According to r2SCAN+rVV10, the reaction SiHCl3(g) → SiHCl2* + Cl* (dissociative adsorption; the two halves go to facing atoms of two dimer rows) at whichever two nearby dimer atoms give the lowest path (bare Si and bare Si) on clean Ge(001)-2×1, with its top layer of Si (2.56 nm² cell) has a ΔZPE‡ (transition state minus adsorbed state) of 0.00 eV, a zero-point vibrational energy (ZPVE) correction to the TS energy, relative to the separated reactants of 0.00 eV, a ZPE(adsorbed state before reaction) − ZPE(separated reactants) of 0.01 eV and a zero-point energy correction to the reaction energy from the separated reactants to the product of 0.02 eV.
According to RPBE on r2SCAN+rVV10 geometries, a shorted capacitor of wurtzite Al0.67Sc0.33N (0001) between Mo(110) electrodes (8 cation planes thick, ordered alloy with zigzag chains of the rarer cation, bcc Mo strained to fit the film, abrupt single-domain model, with 1 N added for each outermost cation at its top interface, polarized away from the top interface) (remark: the same calculation in HSE06 missed its lab check; an electrode reconstructed) has a Φn (P pointing away from the interface) of 1.92 eV, an electron Schottky barrier height with polarization pointing toward the interface of 1.15 eV, a hole SBH at the interface on the tail side of the polarization vector of 0.89 eV and a hole barrier Φh at the interface with positive bound polarization charge of 1.66 eV.
According to detailed balance with unit sticking on RPBE//rev-vdW-DF2, PhEt adsorbed on Mo(110) (PhEt: ethylbenzene) (remark: the same calculation in rev-vdW-DF2 missed its lab check on binding energies) has a log10 of the desorption rate constant in s⁻¹ at 200 °C of 9.3, a log10 of the desorption rate constant in s⁻¹ at 300 °C of 10.8 and a log10 of the desorption rate constant in s⁻¹ at 400 °C of 11.8.
According to rev-vdW-DF2, the reaction cyclo[C(CHCH3)CHCHCHCH]* → cyclo[C(CHCH2)CHCHCHCH]* + H* on Rh(211) (remark: this method missed its lab check) has an activation energy from the adsorbed reactant of 0.35 eV and an Ea,app (from the gas-phase reactant) of -3.32 eV.
At the r2SCAN with semicore states level, an O atom (bonded to 2 In and 1 Ga at 1.87 to 2.14 Å) in amorphous In-Ga-Zn oxide (In:Ga:Zn = 2:1:1) (defect-free, quenched sample 6) (remark: such values missed their lab check; a learned potential made the glass) shows a ¹⁷O quadrupole coupling C_Q (eQV_zz/h) of 5.04 MHz.
According to rev-vdW-DF2//r2SCAN+rVV10, the reaction Ga(C2H5)2* → GaC2H5* + H* + C2H4(g) (β-hydride elimination; the group's β H atom goes to a surface Si atom that is three or more bonds from its site) at the two atoms of one dimer (Si-Ga(C2H5)2 and Si-H) on otherwise clean Si(001)-2×1 (2.36 nm² cell) (remark: not checked against measurements; the surface rearranged as it relaxed) has an activation barrier from the start of the path of 0.45 eV and a reverse barrier height with respect to the products in their adsorbed state of 0.72 eV.
At the a collision-limit estimate on ωB97M-V//PBE0-D3(BJ) level, the gas-phase reaction SbH2Br → SbH2 + Br (remark: not checked against measurements) shows an upper limit of log10 k∞ (k∞ in s⁻¹) at 200 °C of -12.2, an upper limit of log10 k∞ (k∞ in s⁻¹) at 300 °C of -7.3 and an upper limit of log10 k∞ (k∞ in s⁻¹) at 400 °C of -3.9.
According to HSE06, gallium-site gold in InGaZnO₄ [P2/m] (Ga and Zn ordered in rows, charge +1, spin 1/2, about Cs symmetry, nucleus: In with 6 O at 2.13 to 2.23 Å, 4.85 Å from the atom with the most spin, mean of 2 alike) (remark: the sign means little, as η is near 1) has an indium-115 quadrupole coupling constant eQV_zz/h of 160 MHz and a quadrupole asymmetry parameter of 0.92.
According to a collision-limit estimate on PBE0-D3(BJ), the gas-phase reaction SnEt2 → SnEt + Et (remark: not checked against measurements) has an upper limit of log10 k∞ (k∞ in s⁻¹) at 200 °C of -2.9, an upper limit of log10 k∞ (k∞ in s⁻¹) at 300 °C of 1.0 and an upper limit of log10 k∞ (k∞ in s⁻¹) at 400 °C of 3.8.
At the LAK on r2SCAN geometries level, an O atom (bonded to 1 In and 2 Zn; 3.36 Å from the defect) at an O vacancy holding one H (charge -1; as H on metal; the missing O was bonded to 2 In, 1 Ga and 1 Zn; nearest metals In at 2.0 Å, Zn at 2.0 Å, Ga at 2.5 Å, In at 2.6 Å and Zn at 3.1 Å) in non-crystalline In–Ga–Zn oxide with [In]:[Ga]:[Zn] = 1:3:6 (remark: such values missed their lab check; a learned potential made the glass; the structure isn't a minimum in HSE06; metals trap two of the electrons, and in HSE06 such forms are almost never as stable as charge +1; includes a lasting rearrangement of the glass) shows a ¹⁷O quadrupole coupling C_Q (eQV_zz/h) of 4.44 MHz.
At the HSE06 level, Al on Ti's site in anatase TiO2 [I41/amd] (charge 0, spin 1/2, about Cs symmetry, nucleus: Ti with 6 O at 1.84 to 2.07 Å, 2.07 Å from the atom with the most spin) (remark: a lower, rearranged state exists) shows a principal value of A(⁴⁷Ti) with the smallest magnitude of 2.91 MHz, a ⁴⁷Ti hyperfine matrix eigenvalue with the second-largest absolute value of 3.46 MHz, a principal value of A(⁴⁷Ti) with the largest magnitude of 3.62 MHz and a core-polarization contribution to the ⁴⁷Ti isotropic hyperfine coupling of -1.22 MHz.
At the r2SCAN level, an O atom (bonded to 3 In and 1 Zn; 2.65 Å from the defect) at an O vacancy holding two H (charge +2; as one H on metal and a hydroxyl; the missing O was bonded to 3 In and 1 Ga; nearest metals Ga at 1.8 Å, In at 2.3 Å, In at 2.5 Å, In at 2.5 Å and Ga at 3.6 Å) in amorphous In-Ga-Zn oxide (In:Ga:Zn = 2:1:2) (remark: such values missed their lab check; a learned potential made the glass) shows a ¹⁷O quadrupole coupling C_Q (eQV_zz/h) of -1.53 MHz and a η (EFG) of 0.79.
At the PBE0-D3(BJ)//ωB97X-D3(BJ) level, dissociative electron attachment to gas-phase NH₃ yielding H⁻ and NH₂ (remark: not checked against measurements) shows a thermochemical threshold at 0 K of 3.83 eV.
According to LAK on r2SCAN+rVV10 geometries, Re-doped 2H-MoS₂ (P63/mmc, 12.5% of Mo sites substituted, 2.3×10²¹ cm⁻³) (bulk layered crystal, periodic array of neutral dopants, at the undoped r2SCAN+rVV10 lattice, no spin-orbit coupling) (remark: the same calculation in HSE06 missed its lab check) has a rigid-band conductivity effective mass of the pure host at the same free-electron density of 0.841 m_0 and an unscreened plasma energy Ep for an equal density of conduction electrons in the frozen band structure of the undoped crystal of 1.94 eV.
According to r2SCAN+rVV10//rev-vdW-DF2, the reaction [CH3][N]1[SiH]2[N]([CH3])[C]12[CH3]* → cyclo[C(CH3)N(CH3)SiHN(CH3)]* on Ir(111) (remark: not checked against measurements; a pose with a barely broken bond is lower) has a reaction energy for separately adsorbed reactants and products of -0.72 eV.
According to r2SCAN + transition-state theory with a kT/h prefactor, an N(Si)2 dangling-bond defect near the Si(001)/Si₃N₄ interface (0.1 Å into the Si from interface 2, total charge +1, reaction: N-H → bare N + H in a nearby bond) (remark: one path at one site in one model; a carrier stays in the bands, so the reacting atoms have another charge; not checked against measurements) has a log10 of the ZPE-corrected forward rate constant in s⁻¹ at 125 °C of -16.4 and a log10 of the ZPE-corrected forward rate constant in s⁻¹ at 400 °C of -4.2.
At the LAK + Boltzmann transport with a constant relaxation time level, Sr₇Au₃ [P6₃mc] (r2SCAN structure) (remark: the same calculation in r2SCAN missed its lab check on Hall coefficients for a constant mean free path) shows an ordinary Hall coefficient R0 at 295 K in a weak field parallel to a (negative for electron-like carriers) of -3.82 ×10⁻¹⁰ m³/C, a RH (ordinary, B → 0, B ∥ c, T = 295 K, negative if electron-like) of 25.4 ×10⁻¹⁰ m³/C and an ordinary RH at 295 K (low-field limit, directional average, negative if electron-like) of 5.91 ×10⁻¹⁰ m³/C.
According to HSE06 (partly with r2SCAN force constants) + T-matrix and Boltzmann transport, beryllium-site indium in bromellite (BeO) (charge +1, no free-carrier scattering, 1e20 defects/cm³, averaged over directions) (remark: the same calculation in r2SCAN missed its lab check on dopants that give free carriers; the defect's scattering is probably a little low; from a small supercell, whose images affect the defect strongly) has a κ_lat(200 K) of 179 W/m-K, a κ_lat(400 K) of 133 W/m-K and a κ_lat(600 K) of 98.0 W/m-K.
According to RPBE//rev-vdW-DF2, Ni(Me-amd)2 adsorbed on Al/Ni-terminated NiAl(110) precovered with 21.9 Ni per nm² (1.64 nm² cell, Me-amd: N,N'-dimethylacetamidinate) (remark: the same calculation in rev-vdW-DF2 missed its lab check on clean surfaces; the surface itself rearranges; may include the slab's own magnetism; the program warned about an electronic state) has a ΔE_ads (negative for stable adsorption) of -1.31 eV.
At the r2SCAN level, Zn on Ta's site in ferroelectric LiTaO3 [R3c] (remark: this charge state isn't settled) shows a distance between Zn and its nearest neighbor O in the +2 charge state of 1.84 Å, a displacement of Zn from the lattice site in charge state +2 of 0.99 Å, a distance between Zn and its nearest neighbor O in the -2 charge state of 2.00 Å, a displacement of Zn from the lattice site in charge state -2 of 0.05 Å, a distance between Zn and its nearest neighbor O in the -3 charge state of 2.01 Å and a displacement of Zn from the lattice site in charge state -3 of 0.04 Å.
At the scalar-relativistic LDA level, a two-atom system of uncharged Sc and Nb in free space (lowest electronic state found, classical scattering by the repulsive part of the potential, by centre-of-mass energy) (remark: not checked against measurements) shows a momentum-transfer cross section at 100 eV of 3.83 Å², a momentum-transfer cross section at 300 eV of 2.41 Å², a momentum-transfer cross section at 1000 eV of 1.30 Å² and a momentum-transfer cross section at 3000 eV of 0.640 Å².
According to PBEsol on r2SCAN+rVV10 geometries, a free-standing (110) film of 6 cation layers cut from tetragonal (P42/nmc) ZrO2 (indexed on a 3.6 × 3.6 × 5.2 Å cell, with 1 × (O replaced by NH) on each face per 26 Å² cell) (remark: not checked against measurements; it may have no barrier to the lower form; sensitive to the arrangement of H; only metastable) has a magnitude of the vacuum potential step across the slab of 0.01 eV.
At the r2SCAN+rVV10 level, Be-substituted rocksalt MgO (4 Be_Mg per 16-f.u. cell) (one quasi-random cell, (111) film clamped to the lattice of TiN, space group P1, pseudocubic axes a ≤ b ≤ c) (remark: this method missed its lab check; for one orientation of the dopants; r2SCAN+rVV10 missed a lab check of how strain shifts anatase's soft mode) shows a soft phonon frequency for polarization along a of 398 cm⁻¹, a soft-mode frequency along the b axis of 364 cm⁻¹, a polar soft-mode frequency ωSM along c of 364 cm⁻¹, a fractional soft-mode contribution to ε_ion along a of 0.08, a ratio of the soft-mode dielectric strength to the ionic permittivity along b of 0.06 and a relative weight of the soft mode in the phonon part of the permittivity (E ∥ c) of 0.06.
According to ωB97M-V//r2SCAN+rVV10, the etch step *AsH + HF(g) → F (on 1 Ga) + *AsH-H (HF splitting its H-F bond) on GaAs(110), with one OH on each top Ga and one H on each top As (1.35 nm² cell) (remark: not checked against measurements; a higher saddle may lie on the way; the surface is metastable, as it has a lower form) has an E(TS) − E(adsorbed state) of 1.67 eV, a transition-state energy relative to the separated reactants of 0.87 eV and a reverse activation energy of 0.81 eV.
At the transition-state theory on rev-vdW-DF2//r2SCAN+rVV10 level, the reaction SiH2Cl* → SiH2* + Cl* (decomposition of an adsorbed fragment; the group's Cl moves to a surface Si atom that is three or more bonds from its site, and its Si atom bonds to a surface Si atom that is two bonds from its site) at the two atoms of one dimer (Si-SiH2Cl and Si-Cl) on otherwise clean Si(001)-2×1 with one C atom replacing the atom at the nearest equivalent top site not bonded to the site (2.36 nm² cell) (remark: r2SCAN+rVV10 missed its lab check on barriers; a state with two lone dangling bonds may have a lower, spin-polarized form) shows a log10[k(400 °C)/s⁻¹] of 7.8, a log10[k(600 °C)/s⁻¹] of 8.7, a log10[k(800 °C)/s⁻¹] of 9.3 and a log10[k(1000 °C)/s⁻¹] of 9.7.
According to ωB97M-V//ωB97X-D3(BJ), the gas-phase dissociation P(NMe2)⁺ → P⁺ + NMe2 (remark: not checked against measurements) has a ΔE of dissociation at 0 K of 6.37 eV.
At the harmonic transition-state theory on RPBE//rev-vdW-DF2 level, CH₃CHCH₂* formation via H* + Pt(CH₂CHCH₂)* → CH₃CHCH₂* + Pt* on silicon-terminated PtSi(011) (axis convention b < a < c) (remark: the saddle is mainly another motion than the bond's breaking) shows a log10(kf/s⁻¹) at 200 °C, per site at unit coverages of -3.7, a log10(kf/s⁻¹) at 300 °C, per site at unit coverages of -0.8, a log10(kf/s⁻¹) at 400 °C, per site at unit coverages of 1.3 and a log10 of the reverse rate coefficient in s⁻¹ per surface site at 300 °C, for unit coverages of the reacting species of 2.6.
At the r2SCAN+rVV10 level, pseudomorphic Ru on Cu(111) (2 monolayers) shows a WF of 5.17 eV, a d_min between first-ML atoms and substrate Cu of 2.65 Å, a first-layer Bader charge per atom of 0.00 e, a magnitude of the topmost atomic layer's Hirshfeld magnetic moment per atom (spin only) of 0.00 μ_B and a d-band centre of the outermost atomic layer, referenced to the Fermi energy of -1.93 eV.
According to r2SCAN+rVV10, rock salt AlN with Mg on 16.7% of the cation sites and Zr on 16.7% of the cation sites (stress-free, one quasi-random Al32Mg8Zr8N48 cell) has a Q_Bader(Al), mean of 2.53 e, a Q_Bader(Zr), mean of 2.35 e, a Q_Bader(Mg), mean of 1.71 e and a Q_Bader(N), mean of -2.36 e.
At the r2SCAN level, diffusion of the Ni vacancy along the coincidence interface of NiAl(110) with Ta-terminated WC-type TaN(0001) (matched at 13:20 surface cells, rotated by 16.1°, TaN strained by 1.5% and -0.6%) (remark: this method missed its lab check; an idealized interface; may depend on the cell's width) shows an E_segr vs the same defect in bulk NiAl (<0 = bound) of -0.49 eV.
At the transition-state theory on optB88-vdW//r2SCAN+rVV10 level, bis(ethylcyclopentadienyl)ruthenium adsorbed on a full inhibitor layer of butanethiol (bound by BuSH → C4H9S* + ½ H2; 6.1 per nm²) on bare Co(0001) (1.47 nm² cell, gas at 10 Pa) (remark: not checked against measurements; with estimated vibrations) shows a base-10 logarithm of the equilibrium fractional coverage of the intact adsorbate at 250 °C, without reactions of -8.6.
According to LAK + defect scattering theory, off-center F_Mo in Mo₃Al [Pm3̄n] (remark: not checked against measurements) has a residual resistivity per atomic percent in the dilute limit of 48.8 μΩ cm per at.%.